Simulation summary

According to r²SCAN+SOC, neutral interstitial nitrogen in Mg3Ir2PtIn3 in P-62m (27-atom cell, from the pure elements) (remark: doubtful: it includes the strain energy of another functional's geometry) has a formation energy of 1.09 eV.

According to r²SCAN, neutral antisite antimony on the arsenic sublattice (site 1 of 4) in Ga2Al5As4Sb3 in R3m (42-atom cell, from the pure elements) (remark: doubtful) has a formation energy of 0.43 eV.

At the r²SCAN+SOC level, neutral interstitial hydrogen in TaNbMo5P7 in P3m1 (42-atom cell, from the pure elements) shows a formation energy of 0.00 eV.

According to r²SCAN, a neutral francium vacancy (8-fold site) in Fr3LuF6 in I4/m (30-atom cell, from the pure elements) has a formation energy of 6.16 eV.

According to BEEF-vdW, neutral antisite sulfur on the selenium sublattice (site 5 of 7) in Hf2Ti2SSe7 in P3m1 (36-atom cell, from the pure elements) has a formation energy of -0.51 eV.

According to LDA, a neutral K vacancy in KBaSb in P31m (27-atom cell, from the pure elements) (remark: doubtful: it includes the strain energy of another functional's geometry) has a formation energy of 1.76 eV.

According to r²SCAN+D3(BJ)-ATM, a neutral V vacancy in MgVO2 in C2/m (32-atom cell, from the pure elements) has a formation energy of 0.53 eV.

At the r²SCAN+rVV10 level, a neutral iron vacancy in Ca3FeN3 in P63/m (28-atom cell, from the pure elements) shows a formation energy of 4.06 eV.

At the MACE-MPA-0 (machine-learned potential) level, a neutral scandium vacancy in ScTiNi4Ga2 in P-6m2 (32-atom cell, from the pure elements) shows a formation energy of 3.74 eV.

According to PET-OMat-S (machine-learned potential), neutral antisite silver on the strontium sublattice (next to 3 Ag) in Sr7Pd2Ag2 in Imm2 (33-atom cell, from the pure elements) has a formation energy of 0.61 eV.

At the PET-OMat-S (machine-learned potential) level, a neutral copper vacancy in Pt2Cu2Al in R-3m (35-atom cell, from the pure elements) shows a formation energy of 1.14 eV.

According to r²SCAN, a neutral Pd-on-Mg antisite in MgPt4PdSb in P4/mmm (28-atom cell, from the pure elements) has a formation energy of 2.51 eV.

According to HSE06, neutral antisite vanadium on the rhodium sublattice (site 3 of 3) in V3Rh5 in Amm2 (32-atom cell, Rh-rich) (remark: doubtful: it includes the strain energy of another functional's geometry) has a formation energy of 2.09 eV.

According to HSE06, neutral antisite calcium on the tin sublattice (8-fold site) in CaMg4Sn3 in P4/mmm (32-atom cell, from the pure elements) (remark: doubtful: it includes the strain energy of another functional's geometry) has a formation energy of 3.76 eV.

According to r²SCAN, a neutral iron vacancy (14-fold site) in Ti3Fe4Ga in P4/mmm (32-atom cell, from the pure elements) (remark: doubtful: it includes the strain energy of another functional's geometry) has a formation energy of 2.03 eV.

According to PET-MAD-S 1.6+D3(BJ) (machine-learned potential), a neutral Se-on-Sn antisite in SnGeSSe3 in C2/m (24-atom cell, from the pure elements) has a formation energy of 2.13 eV.

According to PET-OMAD-S (machine-learned potential), neutral antisite germanium on the tellurium sublattice (site 10 of 10) in Ge4Bi3InTe10 in Pm (36-atom cell, from the pure elements) (remark: doubtful: it includes the strain energy of another functional's geometry) has a formation energy of 1.28 eV.

According to LDA, a neutral V-on-Au antisite in V2NiAu in P4/mmm (32-atom cell, from the pure elements) (remark: doubtful: it includes the strain energy of another functional's geometry) has a formation energy of 0.70 eV.

According to r²SCAN, a neutral tin vacancy in Sc5Sn3 in P63/mcm (32-atom cell, Sn-rich) has a formation energy of 3.58 eV.

At the r²SCAN level, neutral antisite copper on the aluminum sublattice in L21 HfCu2Al (32-atom cell, from the pure elements) shows a formation energy of 0.76 eV.

According to r²SCAN+D3(BJ)-ATM, a neutral Sb-on-V antisite in VSbO5 in C2/c (28-atom cell, from the pure elements) (remark: doubtful: it includes the strain energy of another functional's geometry) has a formation energy of 4.77 eV.

At the HSE06 level, a neutral gold vacancy in Pd2AuAgSn4 in P-3m1 (32-atom cell, from the pure elements) (remark: doubtful: it includes the strain energy of another functional's geometry) shows a formation energy of 1.07 eV.

At the SevenNet-0 (machine-learned potential) level, neutral antisite zirconium on the magnesium sublattice (14-fold site) in Mg3ZrCu4 in R-3m (32-atom cell, from the pure elements) shows a formation energy of 0.39 eV.

According to OFR2, a neutral iron vacancy in Nb6FeRh in Pm-3 (32-atom cell, from the pure elements) (remark: doubtful: it includes the strain energy of another functional's geometry) has a formation energy of 3.09 eV.